* KBBF (KBe2BO3F2), (0001) biaxial strain, ε = -0.75%: DFT (PBE) strain along the (0001) plane normal 0.799 %
* ordered ZnS0.5Se0.5 (P3m1), (0001) biaxial strain, ε = -1.2%: DFT (PBEsol) strain along the (0001) plane normal 0.772 %
* InGaAsSb (R3m), +3% biaxial strain in the (0001) plane: DFT-LDA strain along the (0001) plane normal -1.813 %
* ordered W0.5Mo0.5N (P-3m1), (0001) biaxial strain, ε = -0.5%: DFT (PBEsol) strain along the (0001) plane normal 0.318 %
* Mo3TaS6Se2 (P3m1), (0001) biaxial strain, ε = -3%: PBE+D3(BJ) strain along the (0001) plane normal 1.023 %
* InAlPAs (R3m), +1% biaxial strain in the (0001) plane: DFT (PBEsol) strain along the (0001) plane normal -0.568 %
* InGaO3 (R3c), -1.5% biaxial strain in the (0001) plane: DFT (PBEsol) strain along the (0001) plane normal 1.386 %
* Ni7Al2Ge2 (P-6m2), (0001) biaxial strain, ε = -0.75%: DFT (PBEsol) strain along the (0001) plane normal 0.366 %
* MoN (P63/mmc), -1% biaxial strain in the (0001) plane: DFT (PBE) strain along the (0001) plane normal 0.516 %
* Ag3AsSe3 (R3c), (0001) biaxial strain, ε = +1.5%: DFT (PBEsol) strain along the (0001) plane normal -2.052 %
* 2H-silicon carbide, (0001) biaxial strain, ε = -1%: DFT (PBE) strain along the (0001) plane normal 0.189 %
* Ta2Nb2CN3 (P3m1), +0.5% biaxial strain in the (0001) plane: DFT (PBE) strain along the (0001) plane normal -0.255 %
* GaAlAsSb (R3m), (0001) biaxial strain, ε = -0.8%: DFT (PBE) strain along the (0001) plane normal 0.393 %
* HfZrTiN3 (P3m1), (0001) biaxial strain, ε = +1.5%: DFT (PBEsol) strain along the (0001) plane normal -1.232 %
* Sr3CdIrO6 (R-3c), (0001) biaxial strain, ε = -0.8%: DFT-LDA strain along the (0001) plane normal 0.541 %
* TaNb3V2N6 (P3m1), (0001) biaxial strain, ε = +1.5%: r2SCAN meta-GGA strain along the (0001) plane normal -0.478 %
* NbSiC2 (P3m1), (0001) biaxial strain, ε = +1.6%: DFT (PBE) strain along the (0001) plane normal -1.008 %
* ordered Na0.5Li2.5P (P3m1), (0001) biaxial strain, ε = -2%: DFT (PBEsol) strain along the (0001) plane normal 1.145 %
* KAgBr2 (P-3m1), (0001) biaxial strain, ε = -1.5%: DFT (PBEsol) strain along the (0001) plane normal 1.310 %
* Ti4WC5 (R-3m), (0001) biaxial strain, ε = -0.8%: DFT (PBE) strain along the (0001) plane normal 0.474 %
* FeTaP2I2 (P-6m2), +1.6% biaxial strain in the (0001) plane: PBE+D3(BJ) strain along the (0001) plane normal -0.183 %
* Ti4AlN3 MAX phase, (0001) biaxial strain, ε = +1%: DFT (PBEsol) strain along the (0001) plane normal -0.544 %
* Hf2ZrCN (R3m), (0001) biaxial strain, ε = -1.5%: r2SCAN meta-GGA strain along the (0001) plane normal 0.779 %
* ordered CdS0.5Te0.5 (P3m1), (0001) biaxial strain, ε = -0.75%: DFT (PBEsol) strain along the (0001) plane normal 0.656 %
* Cd2AsCl (P3m1), (0001) biaxial strain, ε = -2.4%: DFT (PBE) strain along the (0001) plane normal 2.457 %
* Ti3Ta2NbC6 (P3m1), (0001) biaxial strain, ε = +2.4%: DFT (PBEsol) strain along the (0001) plane normal -1.573 %
* alpha-germanium telluride, (0001) biaxial strain, ε = -1%: DFT (PBEsol) strain along the (0001) plane normal 0.931 %
* HfRhGe (P-62m), +1.5% biaxial strain in the (0001) plane: r2SCAN meta-GGA strain along the (0001) plane normal -1.807 %
* TiMoN2 (P3m1), (0001) biaxial strain, ε = +2.4%: DFT (PBE) strain along the (0001) plane normal -1.433 %
* HfZrMo2N4 (P-6m2), (0001) biaxial strain, ε = -2%: DFT (PBE) strain along the (0001) plane normal 1.146 %
* MnFe2Ni9 (P-3m1), (0001) biaxial strain, ε = +1.5%: DFT (PBEsol) strain along the (0001) plane normal -0.836 %
* HfSnS2Te2 (P3m1), +1% biaxial strain in the (0001) plane: PBE+D3(BJ) strain along the (0001) plane normal -0.766 %